Calculated properties

hafnium telluride (Hf₅Te₄) in I4/m, No. 87, Pt substitutional on Hf (Pt(Hf)) (12-fold site), 4% Pt doping by rev-vdW-DF2 => N(E) within ~0.4 eV of E_F 0.559 states/eV per atom
Ti2ZnGe3 in Amm2, (010) surface, 5.5 Å film by DFT-r2SCAN (remark: doubtful: the cells may differ in a second way, such as a distortion that only some of them made, so their differences needn't come from the stated change) => N(E) within ~0.2 eV of E_F 0.930 states/eV per atom
La-Cu-Zn compound La₃Cu₈Zn in P3m1, No. 156 by HISS => N(E) within ~0.4 eV of E_F 0.448 states/eV per atom
Sc3ZnGa3Ge2 in P-62m by PET-OMat-S (machine-learned potential) => minimum optical phonon frequency ω_min at the Γ point (imaginary modes negative) 73.12 cm⁻¹